Within PBEsol, the neutral phosphorus vacancy in orthorhombic HfNiP (space group Pnma) (24-atom host supercell) is found to have an electronic DOS in a window of about ±0.4 eV centered on the Fermi energy of 0.507 states/eV per atom. The (100) facet of monoclinic Cu2Ge3O8 (space group C2/m) (thickness t = 4.8 Å) was studied in PBEsol (remark: not the ground state), where its maximum atom-resolved spin moment equals 0.548 μ_B. A cadmium-on-scandium substitution in tetragonal Sc2WRh9 (space group P4/mmm) (substitution level 1/8) was studied in HSE06, where its substitution energy equals 2.91 eV. Within PBEsol, the (010) facet of monoclinic NaTmS2O8 (space group P2_1/m) (thickness t = 3.4 Å) is found to have a γ_surf of 0.38 J m-2. Within r2SCAN, a copper-on-ruthenium substitution (site 3 of 4) in trigonal Ru4Co7Ni (space group P3m1) (6.25% Cu doping) is found to have an electronic DOS in a window of about ±0.4 eV centered on the Fermi energy of 0.965 states/eV per atom, an electron spin polarization in an energy window around EF of -25.05 %, a net spin magnetic moment per cell of 53.96 μ_B and a maximum atom-resolved spin moment of 1.977 μ_B. A neutral sulfur-on-platinum antisite defect (site 2 of 4) in monoclinic Pt4S4Se3Te (space group Pm) (24-atom host supercell) was studied in HSE06+D3(BJ), where its electronic DOS in a window of about ±0.4 eV centered on the Fermi energy equals 0.092 states/eV per atom. The (11-20) surface of KScSeTe (space group R3m) (6.1 Å film) was studied in HSE06, where its mean NN distance equals 2.823 angstrom, its extent of the slab's atomic coordinates along the surface normal equals 5.065 angstrom and its shortest interatomic distance d_min equals 2.536 angstrom. Within PBEsol, neutral interstitial nitrogen in monoclinic ZrV6Sn4 (space group C2/m) (33-atom cell, μi = μi(pure element)) (remark: doubtful: it relaxed to a cell whose proportions differ from the given one's by over 8%) is found to have an E_form of -2.73 eV. A (100) film of ZrVSb (about 8 Å thick (on the ordered crystal's own axes)) was studied in HSEsol, where its electronic DOS in a window of about ±0.2 eV centered on the Fermi energy equals 0.433 states/eV per atom. Within r²SCAN+D3(BJ), the (11-20) facet of rhombohedral RbHS (rubidium hydrogen sulfide) (space group R3m) (thickness t = 15.5 Å) is found to have a γ_surf of 0.28 J m-2. orthorhombic PdPt5Ge3 (space group Amm2) was studied in r²SCAN+SOC, where its E_form equals -0.36 eV/atom. A neutral sulfur-on-nickel antisite defect in monoclinic NiAgS4 (space group P2/c) (24-atom host supercell) was studied in BEEF-vdW, where its electronic DOS in a window of about ±0.4 eV centered on the Fermi energy equals 0.537 states/eV per atom. The (010) facet of orthorhombic SrMgH4 (space group Cmc2_1) (thickness t = 19.9 Å) was studied in LDA, where its ionization potential (IP) equals 4.89 eV. Sn7GeTe8 (space group Cm) was studied in rev-vdW-DF2, where its E_form equals -0.25 eV/atom. The (100) facet of orthorhombic Hg3STe2 (space group Cmc2_1) (thickness t = 13.4 Å) was studied in Stillinger-Weber (force field), where its γ_surf equals 0.45 J m-2. Within r2SCAN, the (001) facet of pyroxene CaZnGe2O6 (thickness t = 10.5 Å) is found to have an E_vac − E_CBM of 3.32 eV. Within r2SCAN, the (110) facet of orthorhombic CuMoO4 (copper(II) molybdate) (space group Cmcm) (thickness t = 4.8 Å) is found to have a γ_surf of 0.36 J m-2. Within HSE06, the (110) facet of cubic BaCd (space group Pm-3m) (thickness t = 14.7 Å) is found to have an electronic DOS in a window of about ±0.2 eV centered on the Fermi energy of 0.650 states/eV per atom. The (010) facet of orthorhombic HfTiSi (space group Pnma) (thickness t = 9.1 Å) was studied in optB88-vdW, where its electronic DOS in a window of about ±0.2 eV centered on the Fermi energy equals 0.997 states/eV per atom. Within r2SCAN, the (0001) surface of YLuO3 (space group R-3) (5.0 Å film) is found to have a theoretical band gap Eg of 2.36 eV. Within r2SCAN, tetragonal MoCr3Rh4 (space group I4/mmm) (remark: not the ground state; doubtful) is found to have a theoretical band gap Eg of 0.00 eV. monoclinic Sc4Te4Se (space group C2/m) was studied in HISS, where its electronic DOS in a window of about ±0.2 eV centered on the Fermi energy equals 0.339 states/eV per atom. A neutral hafnium-on-nickel antisite defect in tetragonal Hf4NiSi (space group P4/mcc) (24-atom cell, μi = μi(pure element)) was studied in r2SCAN, where its E_form equals 2.40 eV. The (001) facet of monoclinic La2Ni3Si2 (space group C2/m) (thickness t = 17.8 Å) was studied in WC (remark: doubtful: it includes the strain energy of another functional's geometry), where its γ_surf equals 1.78 J m-2. Within LDA, the (001) facet of monoclinic Ti3V2N4 (space group C2/m) (thickness t = 6.2 Å) is found to have an E_vac − EF of 4.01 eV. The neutral aluminum vacancy (site 5 of 5) in trigonal Al5BN3As3 (space group P3m1) (48-atom cell, μi = μi(pure element)) was studied in PBEsol, where its E_form equals -0.43 eV. Within r2SCAN, a neutral Ag vacancy (site 2 of 2) in Ag3Ni3TeO8 (space group C2/m) (30-atom cell, from the pure elements) is found to have an E_form of 0.55 eV. A neutral Sb-on-Ni antisite (site 1 of 3) in Ni6Sb (space group P4/mmm) (28-atom cell) was studied in PBEsol+DMFT, where its maximum long-time d-shell magnetic moment in the paramagnetic phase equals 0.249 μ_B and its largest unscreened (instantaneous) d-shell local moment equals 1.033 μ_B. monoclinic Al2InGa3As2Sb4 (space group C2) was studied in PBEsol, where its E_form equals 0.02 eV/atom. Within PBEsol, the (110) facet of TiSi2-type titanium digermanide (thickness t = 6.5 Å) is found to have an E_vac − EF of 4.55 eV. The (0001) surface of Fe2Co2Al (space group R-3m) (12.3 Å film) was studied in TM, where its electronic DOS in a window of about ±0.2 eV centered on the Fermi energy equals 0.631 states/eV per atom, its electron spin polarization in an energy window around EF equals -35.06 % and its maximum atom-resolved spin moment equals 2.884 μ_B. tetragonal Cs3RbTe2Cl8Br4 (space group P-4m2) was studied in PET-MAD-S 1.6 (machine-learned potential), where its vt (polycrystal) equals 1.385 km/s and its elastic Debye temperature θD equals 141.9 K.